bare Si(100) p(2×2) surface with tilted dimers, surface Si atom (bonded to 3 Si, and to F of the adsorbate; 0.3 Å below the adsorbate-free surface's top heavy atom) beside reacted SiF4 (split into F3Si (on Si) and F (on Si)), surface coverage 0.85 nm⁻²
functional: r²SCAN ΔSCF on r²SCAN+rVV10 geometries
remark: its lab check passed, but had no case like this; other products may be lower
EB(Si 2p3/2) (adsorbate-free surface E_vac = 0, calibrated to one experimental line): 105.41 eV
ΔBE(Si 2p3/2) vs. the substrate peak: 1.17 eV
initial-state contribution to the Si 2p3/2 core-level shift relative to the substrate peak: 0.75 eV
final-state (screening) contribution to the Si 2p3/2 binding energy shift from the substrate line: 0.42 eV

initially unpassivated nickel (111) surface with hydrogen adsorbed to an areal density of 19.2 atoms/nm², removal of one surface atom as Ni(g), lateral cell area of 0.62 nm²
functional: r²SCAN+rVV10
remark: not checked against measurements; an upper bound
energy of removal at the most favourable site found, using surface ligands where any are needed: 6.28 eV

P21/c monoclinic Hf0.5Zr0.5O2 with cation-site Gd (3.12%) and anion-site F (1.56%), 0 GPa, Zr16Hf15GdO63F quasirandom supercell, single configuration
functional: DFT-LDA
remark: not checked against measurements
relative energy with respect to the ferroelectric Pca2_1 phase: -39.9 meV per formula unit

gaseous Hmmp, name: 1-methoxy-2-methyl-2-propanol
functional: r²SCAN-D4//ωB97X-D3(BJ)
remark: this method's mean absolute error is over its lab check's limit
VIE: 9.25 eV

Au on Rh(100) in pseudomorphic registry, 2-ML overlayer
functional: r²SCAN+rVV10
surface work function: 5.33 eV
shortest bond from the contact layer to a substrate Rh atom: 2.86 Å
Bader partial charge per atom in the first layer: -0.05 e
magnitude of the Hirshfeld spin moment per top-layer atom: 0.00 μ_B
d-band center (εd) of the topmost layer relative to EF: -3.66 eV

reactant complex of the gas-phase ligand exchange Ir(acac)(CO)2 + AlCl3 → IrCl(CO)2 + Al(acac)Cl2, singlet; acac: acetylacetonate
functional: PW6B95-D3(BJ)//ωB97X-D3(BJ)
remark: not checked against measurements
relative enthalpy ΔH at 298 K (isolated reactants taken as zero): -107.1 kJ/mol

F⁻ + MnOF⁺ ion-pair channel of gas-phase MnOF2 under electron impact
functional: B2GP-PLYP-D3(BJ)//ωB97X-D3(BJ)
remark: not checked against measurements; spin-contaminated
thermochemical onset at 0 K: 10.75 eV

hydroxylated monoclinic HfO2(-111), with 2.3 terminal OH and 2.3 bridging OH per nm², C atom (in C6H16HfN2; bonded to 2 H, N and C; C-N 1.45 Å, C-C 1.52 Å) of the adsorbed product of the step O-H* + O-Hf(NEtMe)3* → (O)2Hf(NEtMe)2* + HNEtMe (earlier: Hf(NEtMe)4 binds at O-H and loses NEtMe as HNEtMe), coverage 0.76 per nm²
functional: PBEsol ΔSCF on r²SCAN+rVV10 geometries
remark: its lab check passed, but had no case like this; the product may have lower forms
EB(C 1s) (adsorbate-free surface E_vac = 0, calibrated to one experimental line): 290.71 eV

an extra W atom in amorphous Cu50Ta50, relaxed from the largest voids, mean over sites
functional: r2SCAN meta-GGA
remark: a learned potential made the glass
net Bader charge on W at the saddle point of the lowest-barrier jump: -0.47 e
QTAIM atomic volume of W at the saddle point of the hop with the smallest migration barrier: 18.4 Å^3
m_W at the transition state (TS) of the lowest-barrier hop: 0.0 μ_B
dNN(W) at the saddle point of the lowest-barrier hop: 2.44 Å

clean W(110) surface, dichlorobis(cyclopentadienyl)hafnium adsorbed on a full inhibitor layer of acetylacetone (enol) (bound by Hacac → C5H7O2* + ½ H2; 2.7 per nm²), less one molecule per cell,, lateral cell area: 1.48 nm²
functional: rev-vdW-DF2//r²SCAN+rVV10
remark: not checked against measurements
adsorption energy of the intact molecule, negative when bound: -1.70 eV

amorphous Ta2O5 surface with a coverage of 4.7 OH/nm², etch step *Ta + *OH + HF(g) → *Ta-F + H2O(g) (HF turning OH into H2O), at a site with one Ta that starts bonded to O at 1.88, O at 1.93, O at 1.98, O at 2.01, O at 2.02 and O at 2.14 Å, 1.27 nm² cell
functional: rev-vdW-DF2//r²SCAN+rVV10
remark: not checked against measurements; a higher saddle may lie on the way; one patch of a glass that a learned potential made; the saddle covers only a later part of the step; the saddle covers only part of the step; the surface is metastable, as it has a lower form
transition-state energy relative to the adsorbed products: 0.29 eV

dissociation of adsorbed CH3NC(CH3)O into adsorbed CH3NC(CH2)O and H on Ru(10-11)
functional: RPBE//rev-vdW-DF2
remark: not checked against measurements
reaction energy E_rxn, non-interacting separate adsorbates: -0.13 eV

amorphous oxide with a metal composition of In:Ga:Zn = 4:1:1, O atom (bonded to 3 In and 1 Zn; 2.57 Å from the defect) at an O vacancy holding one H (charge -1; as H on metal; the missing O was bonded to 4 In; nearest metals Ga at 1.7 Å, In at 1.7 Å, In at 1.8 Å, In at 3.2 Å and Zn at 3.6 Å)
functional: HSE06 on r²SCAN geometries
remark: such values missed their lab check; a learned potential made the glass; it may ionize in a larger cell; metals trap two of the electrons, and in HSE06 such forms are almost never as stable as charge +1
C_Q(¹⁷O): 1.59 MHz

reaction Ti(CH3CH(CH3)O)3N* → Ti(CH3CH(CH3)O)3* + N* on N/Ti-terminated TiN(100)
functional: harmonic transition-state theory on optB88-vdW//rev-vdW-DF2
remark: the same calculation in rev-vdW-DF2 missed its lab check on barriers; the saddle has no imaginary mode on a rigid slab; a lower minimum than the products' lies just after the saddle
log10 of the site-normalized backward rate constant in s⁻¹ at unit coverages, 300 °C: 11.9

low-density amorphous structure of InGaZnO4 at 4.75 grams per cubic centimetre, In atom (neighbours O at 2.01, 2.02, 2.16 and 2.63 Å; nearest metal Ga at 2.81 Å; 2.08 Å from the defect) at an O vacancy (charge +1; the missing O was bonded to 2 In and 1 Ga; nearest metals Ga at 1.8 Å, In at 2.1 Å, Zn at 3.3 Å, In at 3.5 Å and In at 3.7 Å)
functional: r2SCAN meta-GGA
remark: not checked against measurements; a learned potential made the glass; this method's Ga and In couplings were 30 to 70% too small in two measured radicals; the isotropic part lacks core polarization; this form is never the stable one in HSE06
isotropic part of the ¹¹⁵In hyperfine tensor: 1276 MHz
¹¹⁵In hyperfine coupling tensor principal component (smallest in magnitude): 1207 MHz
principal ¹¹⁵In hyperfine coupling constant of intermediate magnitude: 1212 MHz
largest-magnitude principal value of the ¹¹⁵In hyperfine tensor: 1409 MHz

amorphous oxide with a metal composition of In:Ga:Zn = 1:1:2, O atom (bonded to 1 In, 1 Ga and 2 Zn; 3.69 Å from the defect) at interstitial H (charge +1; as a hydroxyl; nearest metals Ga at 2.3 Å, Zn at 2.4 Å, Zn at 2.5 Å, Zn at 2.6 Å and In at 3.1 Å)
functional: r2SCAN meta-GGA
remark: such values missed their lab check; a learned potential made the glass
C_Q(¹⁷O): 3.94 MHz
ηQ: 0.41

HF adsorbed on bare cubic TaN(100), distorted, coverage 0.65 per nm², reacted: split into F (on Ta) and H (on Ta), 1 F-H bond opened
functional: rev-vdW-DF2
remark: the same calculation in r2SCAN+rVV10 missed its lab check; the thin slab distorts; the surface is metastable, as it has a lower form
reactive adsorption energy from the gas (negative if exothermic): -2.50 eV

gas-phase silylation reaction TiCl4 + Si2H6 → Ti(SiH3)Cl3 + SiH3Cl
functional: transition-state theory with Eckart tunneling on ωB97M-V//ωB97X-D3(BJ)
remark: not checked against measurements
log10 P_rxn (per collision, T = 100 °C, high-pressure limit): -28.5
log10 P_rxn (per collision, T = 200 °C, high-pressure limit): -23.5
log10 P_rxn (per collision, T = 300 °C, high-pressure limit): -20.2
log10 P_rxn (per collision, T = 400 °C, high-pressure limit): -17.8

lanthanum-doped wurtzite Al0.67Sc0.33N (16.7% of cation sites), (0001) film under +3% biaxial strain, one quasirandom Al24Sc16La8N48 supercell, lowest of the unconstrained polarization-reversal paths found, 48 f.u. reversed
functional: r2SCAN meta-GGA
remark: not checked against measurements
transition-state energy for polarization switching, relative to the initial polar state: 21.4 meV per formula unit

cubic diamond (C), O_C–O_C, net charge +2 e
functional: r2SCAN meta-GGA
remark: such values missed their lab check
average change in carbon 1s binding energy from its perfect-crystal value for 6 atoms 2.0 Å from the defect center (initial-state approximation): 3.43 eV
average change in carbon 1s binding energy from its perfect-crystal value for 4 atoms 2.6 Å from the defect center (initial-state approximation): 1.81 eV
average change in carbon 1s binding energy from its perfect-crystal value for 6 atoms 3.2 Å from the defect center (initial-state approximation): 1.41 eV

slab model of the tetragonal Hf0.5Zr0.5O2 (001) surface (P42/nmc, free-standing, 6 cation layers), Miller indices referred to a 3.6 × 3.6 × 5.2 Å cell, alternating Hf and Zr planes, 4 H2O adsorbed per 26 Å² cell on each surface
functional: r²SCAN+rVV10
remark: not checked against measurements; the film left that phase as it relaxed, and what it became depends on the search; some molecules are loosely bound and turn easily; sensitive to the arrangement of H
size of the vacuum-level shift from one face to the other: 0.00 eV

an extra Li atom in amorphous Na2Si2O5, Fermi level at mid-gap
functional: r2SCAN meta-GGA
remark: not checked against measurements; a learned potential made the glass
energetically favoured charge state: 1 e

aqueous species FeF(OH)(H2O)4⁺, high-spin octahedral, S = 5/2
functional: B3LYP-D4/C-PCM with no outer waters
maximum harmonic vibrational wavenumber: 3824 1/cm

Mg–W pair (neutral atoms, isolated), head-on impact, CM-frame energies, lowest electronic state obtained
functional: scalar-relativistic CCSD(T)
remark: not checked against measurements; lacks spin-orbit coupling, which matters here
turning-point distance for a collision energy of 1 eV: 2.127 Å
turning-point distance for a collision energy of 3 eV: 1.937 Å
turning-point distance for a collision energy of 10 eV: 1.627 Å
turning-point distance for a collision energy of 30 eV: 1.313 Å
turning-point distance for a collision energy of 100 eV: 1.020 Å

O-site N dopant in a-In2O3, O site, originally CN = 4 with r(O–In) = 2.15, 2.17, 2.20, 2.33 Å
functional: HSE06 hybrid DFT
remark: a learned potential made the glass; not checked against measurements, and a related check on crystals missed; one site in one model
transition level ε(+1/-1) measured from the VBM: 1.37 eV

second TS on the Si-N cleavage pathway for the reaction between HF2⁻ and the silicon nitride model cluster Si(NHSiH3)(NH2)2-NHSiH3 (solvent: water), 3 further explicit waters, etchant at 1 mol/L, associative path; at this point: 2 H transfers
functional: ωB97M-V/SMD//B3LYP-D4
Wiberg bond order (WBO) of the silicon–nitrogen bond to the leaving group: 0.54
charge of the central Si in Knizia's intrinsic atomic orbital scheme: 1.76 e
IAO charge on the leaving N: -1.00 e

free-standing BiOCl monolayer with N at the O site
functional: HSE06 hybrid DFT
remark: such sites, shapes and spins missed their lab check
total spin magnetization for charge state +2: 1 μ_B
nearest-neighbor distance of the N atom (to O) in the +2 charge state: 1.31 Å
q_Bader(N), charge state +2: -0.46 e
total spin magnetization for charge state +1: 0.0 μ_B
nearest-neighbor distance of the N atom (to O) in the +1 charge state: 1.45 Å
q_Bader(N), charge state +1: -0.86 e

reaction Ti(CH3)F3* → TiF3* + CH3* on Al-terminated γ-TiAl(110)
functional: harmonic transition-state theory on r²SCAN+rVV10//rev-vdW-DF2
remark: the same calculation in rev-vdW-DF2 missed its lab check on barriers; the energy of spin polarization is rev-vdW-DF2's; the slab's lower magnetic state isn't used
log10 of the site-normalized backward rate constant in s⁻¹ at unit coverages, 300 °C: 10.2

gas-phase dissociation SiH2(NHtBu)⁺ → SiH(NHtBu) + H⁺
functional: ωB97M-V//ωB97X-D3(BJ)
remark: not checked against measurements
dissociation energy (T = 0 K): 9.37 eV

F/AlN(10-10) (single adatom, bare surface)
functional: r²SCAN+rVV10
nearest-neighbour distance to Al at the preferred adsorption site: 1.66 Å
zad − z_top(clean) at the lowest-energy site: 1.73 Å
q_Bader at the most stable adsorption site: -0.89 e
size of the adatom's Hirshfeld spin moment at its lowest-energy binding site: 0.01 μ_B

zinc-blende SiGe in F-43m, P on Si's site next to a vacancy of Si, an ordered alloy, charge 0, spin 1/2, about C1 symmetry
functional: PBEsol on HSE06 geometries
remark: the ground state is unsure
summed spin population Σρ(Ge): 0.60 electrons
summed spin population Σρ(P): 0.00 electrons
summed spin population Σρ(Si): 0.40 electrons

bare α-quartz SiO2(0001), closed by siloxane bridges, etch step (*O)4Si + HF(g) + NH3(g) → (*O)3SiF + *OH + NH3(g) (HF breaking the Si-O back bond, with NH3 as the proton's relay), periodic slab with a lateral area of 1.44 nm²
functional: r²SCAN+rVV10
remark: the saddle covers only part of the step; charges from the smooth valence density
transition-state Bader charge q of the reacting silicon atom: 3.26 e
transition-state Bader charge q of the reacting oxygen atom: -1.62 e
transition-state Bader charge q of the reacting fluorine atom: -0.80 e
transition-state Bader charge q of the reacting nitrogen atom: -1.27 e